{"compound": "V2ZrCaO8", "space_group": "I-4m2", "system": "substitutional hafnium impurity at the vanadium site (site 1 of 2), 1 out of 6", "method": "HISS", "calculated largest Eg near the Fermi energy [eV]": 4.493, "calculated occupied-unoccupied gap [eV]": 0.000, "total magnetic moment per cell [μ_B]": 1, "maximum site-projected spin moment [μ_B]": 0.176}
{"compound": "Al2FeRu", "space_group": "Fm-3m", "system": "substitutional germanium impurity at the aluminum site, 1 out of 16", "method": "PBEsol", "energy of substitution [eV]": 0.27}
{"compound": "Al3Ni2CoZr3(10-10)", "space_group": "P-62m", "system": "11.7 Å slab", "method": "r2SCAN", "surface formation energy [J m⁻²]": 2.22}
{"compound": "Ta4VMo", "space_group": "I4/mmm", "method": "WC", "density of electronic states g(E) within roughly 0.4 eV on either side of the Fermi level [states/eV per atom]": 1.254}
{"compound": "FeNi3", "space_group": "Cm", "system": "neutral interstitial oxygen, supercell of 32 atoms", "method": "PBEsol", "density of electronic states g(E) within roughly 0.4 eV on either side of the Fermi level [states/eV per atom]": 1.088, "spin polarization P close to the Fermi level [%]": -53.62, "total magnetic moment per cell [μ_B]": 35.59, "maximum site-projected spin moment [μ_B]": 2.686}
{"compound": "InAl3P2Sb2", "space_group": "R3m", "system": "(11-20) surface, 4.2 Å film", "method": "HSE06", "average nearest-neighbor distance ⟨dNN⟩ [Å]": 2.441, "film thickness measured between the outermost atomic centers [Å]": 2.972, "shortest interatomic distance [Å]": 2.290}
{"compound": "AlNaFr2Cl6(110)", "space_group": "Fm-3m", "system": "10.9 Å slab", "method": "HSE06", "calculated lowest direct band-gap energy E_dir [eV]": 4.983}
{"compound": "SnAgBa", "space_group": "P4/nmm", "method": "PBEsol+SOC", "formation energy from the elements [eV per atom]": -0.49}